Ir$_4$GeSi$_3$ (Pmc2$_1$, #26); DFT (PBEsol); lattice constant b: 12.51 Å; lattice constant c: 5.544 Å
GeSi$_2$N$_4$ (Pm, #6), Sb dopant on a Ge site (Sb$_\text{Ge}$) (site 2 of 2), 1 in 4; DFT (PBEsol); lattice constant b: 2.980 Å; lattice constant c: 8.055 Å; mean distance from the doped site to its 4 nearest neighbours: 2.005 Å
Fe3Ni (Cmmm); DFT (PBEsol); lattice constant b: 3.900 Å; lattice constant c: 7.819 Å; density: 8.570 g/cm³; mean distance to the nearest neighbour: 2.413 Å; shortest distance between two atoms: 2.410 Å
PdSeS (Pca2$_1$, #29); DFT (PBEsol) (remark: doubtful); lattice constant b: 7.542 Å